r2SCAN gives In4TiSc3 (space group I4/mmm) (in the LuSc3In4 lattice) (remark: without LO-TO splitting) a top zone-centre optical mode of 219 cm^-1.
PET-MAD-S 1.6 (machine-learned potential) predicts that Ga2At3 (space group I4_1/amd) (remark: without LO-TO splitting) has a top zone-centre optical mode of 122 cm^-1.
SevenNet-l3i5 (machine-learned potential) gives AlGa3PAs3 (space group P3m1) (remark: without LO-TO splitting) a top zone-centre optical mode of 341 cm^-1.
MACE-MPA-0 (machine-learned potential) gives Si6GeC5 (space group P31m) (sheared by +4.5% between the [1-100] and [0001] axes) (remark: without LO-TO splitting) a top zone-centre optical mode of 709 cm^-1.
r2SCAN gives Ti6N (space group P-31m) ((0001) in-plane biaxial strain of +1%) (remark: without LO-TO splitting) a top zone-centre optical mode of 547 cm^-1.
HSE06 predicts that AlZnAgSc (space group F-43m) (in the ScCuZnAl lattice) (remark: without LO-TO splitting) has a top zone-centre optical mode of 283 cm^-1.
rVV10 gives C4O6 (space group P2_1/c) (at a pressure of 4 GPa) (remark: without LO-TO splitting) a top zone-centre optical mode of 1846 cm^-1.
HSE06 predicts that Hf3C2N (space group I4/mmm) (remark: without LO-TO splitting) has a top zone-centre optical mode of 646 cm^-1.
r2SCAN predicts that BaB2ZrO6 (space group R-3) (remark: without LO-TO splitting) has a top zone-centre optical mode of 1254 cm^-1.
MACE-MPA-0+D3(BJ) (machine-learned potential) gives Zn5HgCdO7 (space group R3m) (remark: without LO-TO splitting) a top zone-centre optical mode of 570 cm^-1.
PBEsol predicts that BiAl2CuSe2 (space group I-4m2) (remark: without LO-TO splitting) has a top zone-centre optical mode of 355 cm^-1.
PBEsol predicts that Mg2Sc2Ni (space group I4/mmm) (+2% biaxial strain in the (001) plane, other dimensions held) (remark: without LO-TO splitting) has a top zone-centre optical mode of 265 cm^-1.